Computed values

Compound  Symmetry  Case  Theory  Remark  Result
bixbyite In2O3  Ia-3  interstitial Mo  DFT-r2SCAN  the spin is unsure; a lower state may be missing; this charge state isn't settled  m_loc(Mo), q = +5, PAW-sphere projection 0.71 μB; m_loc(Mo), q = +4, PAW-sphere projection 1.57 μB; m_loc(Mo), q = +3, PAW-sphere projection 2.37 μB
pristine (0001) facet of alpha-Al2O3  -  band of the skeletal bend at Al bonded to six O (mixed with the Hf-O stretch of O bonded to three Al and Hf; antisymmetric Al-O stretch of O bonded to three Al and Hf; one mode per cell) at the reacting site after the step HfCl4 → HfCl3* + Cl*, 1.4 nm² cell  DFT-PBEsol  not checked against measurements; the product may have lower forms  IR intensity per cell with the field normal to the surface 65 km/mol
amorphous Si2N2O functionalized with NH2 at 1.7/nm², OH at 3.4/nm² and NH at 3.4/nm²  -  reaction O-H* + PH2(tBu) → O-PH(tBu)* + H2 (PH2(tBu) = (tert-butyl)phosphine), 1.18 nm² cell  HSE06-D3(BJ)//r2SCAN+rVV10  not checked against measurements; its edge-sharing tetrahedra may be unusually reactive; one patch of a glass that a learned potential made; the gaseous product is hardly bound there; the slab has a lower form  ΔE_r for forming the adsorbed products from the non-interacting reactants -0.12 eV
amorphous In-Zn oxide (In:Zn = 1:1)  -  O atom (neighbours Zn at 1.97 Å (which has 3 O), In at 2.12 Å (5 O), In at 2.23 Å (5 O), In at 2.27 Å (6 O); 2.7 Å from the defect) at an O vacancy (charge +2; the missing O was bonded to 2 In and 2 Zn; nearest metals Zn at 2.3 Å, In at 2.5 Å, In at 2.7 Å, Zn at 3.1 Å and Zn at 3.2 Å), 1 eV broadening, energy scale calibrated to ZnO's measured peak  r2SCAN with half a core hole  such values missed their lab check; a learned potential made the glass  E_onset (O K-edge, σ = 0.25 Mb) 531.39 eV; absorption-weighted mean photon energy ⟨E⟩ at the O K edge from 528 to 548 eV 538.33 eV; O K-edge XANES peak energy (peak 1 of 2) 533.2 eV; hν at the 2nd of 2 O K-edge absorption maxima 538.4 eV
additional ruthenium atom in the amorphous HfSiO4 matrix  -  Fermi level at mid-gap  r2SCAN+rVV10 on r2SCAN geometries  not checked against measurements; a learned potential made the glass  stable charge state q 2 e
sixth transition state in the aqueous cleavage of the Si-N bond of Si(NH2)2F-N(SiH3)2 (a cluster model of silicon nitride) by water (helped by H3PO4)  -  3 further explicit waters, etchant at 1 mol/L, associative path; at this point: H transfer  B3LYP-D4/C-PCM  -  Si(central)–N(leaving) bond length 1.903 Å; imaginary frequency magnitude 994 cm-1
gas-phase reaction Si(CH3)3(NHSi(CH3)3) + SiH(OSiH3)3 → Si(CH3)3(Si(OSiH3)3) + Si(CH3)3(NH2)  -  second reactant: a molecular model of a hydride; surface modeled: silica  ωB97M-V//ωB97X-D3(BJ)  -  Eckart tunnelling factor κ at 100 °C for the highest TS 1; Eckart tunnelling factor κ at 200 °C for the highest TS 1; Eckart tunnelling factor κ at 300 °C for the highest TS 1; Eckart tunnelling factor κ at 400 °C for the highest TS 1
dissociation of adsorbed (CH3)3CN into adsorbed CH3C(CH2)(CH3)N and H on Mo(111)  -  -  rev-vdW-DF2  not checked against measurements  surface reaction energy ΔE, each adsorbate in its own cell -0.18 eV